{"formula": "Heusler Ni2CuSb", "xc": "r2SCAN", "magnetic moment [μB/atom]": 0.00}
{"formula": "Bi8Cd16TaSb7O48", "sg": "R3, No. 146", "xc": "r2SCANh", "magnetic moment [μB/atom]": 0.00}
{"formula": "LaCu3Ru4O12", "sg": "Im-3", "xc": "r2SCAN", "magnetic moment [μB/atom]": 0.20}
{"formula": "vacancy-ordered double perovskite rubidium hexabromopalladate", "xc": "r2SCAN+rVV10", "magnetic moment [μB/atom]": 0.00}
{"formula": "α-sodium aluminate", "xc": "r2SCAN", "magnetic moment [μB/atom]": 0.00}
{"formula": "K2Cu2GeSe4", "sg": "Ibam", "xc": "r2SCAN+rVV10", "magnetic moment [μB/atom]": 0.00}
{"formula": "Y3HgSe2", "sg": "Immm, No. 71", "xc": "r2SCAN+rVV10", "magnetic moment [μB/atom]": 0.00}
{"formula": "Pb6(BAs4O16)(AsO4)", "sg": "P-4, No. 81", "xc": "r2SCAN", "magnetic moment [μB/atom]": 0.00}
{"formula": "rock-salt BaO", "sg": "Fm-3m", "xc": "HSE06", "magnetic moment [μB/atom]": 0.00}
{"formula": "K2Ag2GeS4", "sg": "Fddd, No. 70", "xc": "r2SCAN", "magnetic moment [μB/atom]": 0.00}
{"formula": "Ho2Rh3Ga", "sg": "P-3m1", "xc": "r2SCAN", "remark": "4f moments left out", "magnetic moment [μB/atom]": 0.00}
{"formula": "Ca8Ge7AsO24", "sg": "P-1, No. 2", "xc": "PBEsol", "magnetic moment [μB/atom]": 0.00}
{"formula": "YMnSi2", "sg": "Cmcm, No. 63", "xc": "r2SCAN+rVV10", "remark": "the magnetic order is undecided", "magnetic moment [μB/atom]": 0.00}
{"formula": "Pb7Ti16O46(CO2)", "sg": "C2/m", "xc": "B3LYP", "magnetic moment [μB/atom]": 0.00}
{"formula": "Pb2OF2", "sg": "P4_2/nmc, No. 137", "xc": "HSE06", "magnetic moment [μB/atom]": 0.00}
{"formula": "Ba2As2S5", "sg": "Pca2_1, No. 29", "xc": "r2SCAN+rVV10", "magnetic moment [μB/atom]": 0.00}